Task: estimate the r²SCAN result for As₂PdSr (No. 63).
Answer: interband ε2 (3 eV) 6.9 and interband ε2 (5 eV) 7.9